First-principles data

HfZrO4 (P21), As on Hf's site, an ordered alloy / HSE06 / d_min(As–O), q = +1 1.78 Å / As displacement from the ideal lattice site, charge state +1 0.29 Å / d_min(As–O), q = -1 1.82 Å / As displacement from the ideal lattice site, charge state -1 0.39 Å
rhombohedral BaTiO3, As replacing O / DD-RSH-CAM / d_min(As–O), q = +5 1.84 Å / As displacement from the ideal lattice site, charge state +5 0.57 Å / d_min(As–O), q = +3 1.79 Å / As displacement from the ideal lattice site, charge state +3 1.02 Å / d_min(As–O), q = +1 1.91 Å / As displacement from the ideal lattice site, charge state +1 0.29 Å
tetragonal PbTiO3, As replacing Ti / r²SCAN / d_min(As–O), q = +1 1.70 Å / As displacement from the ideal lattice site, charge state +1 0.01 Å / d_min(As–O), q = -1 1.76 Å / As displacement from the ideal lattice site, charge state -1 0.04 Å